Computed values

r2SCAN+rVV10 predicts that the band of the antisymmetric deformation of CH3 bonded to Al (4 modes per cell) at the reacting site before the step AlMe2* → AlMe* + Me* (earlier: AlMe3 monomer dissociates at its bond to Me) on adsorbate-free amorphous InGaZnO4 (1.2 nm² cell) (remark: such values missed their lab check in r2SCAN+rVV10; one small patch, and a learned potential made the glass) has a harmonic wave number of the lowest-energy mode in the band of 1433 cm⁻¹ and a highest harmonic frequency in the band of 1445 cm⁻¹.
r2SCAN+rVV10 predicts that the band of the umbrella of CH3 bonded to Si (5 modes per cell) at the reacting site after the step O-H* + SiMe3(NMe2) → O-SiMe3* + HNMe2 on (101) face of α-cristobalite SiO2 bearing 2.4 –OSi(CH3)3 and 2.4 –OH groups per square nanometer (1.6 nm² cell) (remark: such values missed their lab check in r2SCAN+rVV10; one of several forms of this termination; the product may have lower forms) has a harmonic wave number of the lowest-energy mode in the band of 1257 cm⁻¹ and a highest harmonic frequency in the band of 1272 cm⁻¹.
r2SCAN+rVV10 gives the band of the wag of CH2 bonded to two C (2 modes per cell) at the reacting site after the step Ru(EtCp)2 → C14H17Ru* + H* (Ru(EtCp)2 dissociates at a C-H bond of an ethyl's CH3) on Ir(111) surface with a (2×2) overlayer of O in fcc hollows at 0.25 ML coverage (1.0 nm² cell) (remark: such values missed their lab check in r2SCAN+rVV10; the product may have lower forms) a harmonic wave number of the lowest-energy mode in the band of 1299 cm⁻¹ and a highest harmonic frequency in the band of 1325 cm⁻¹.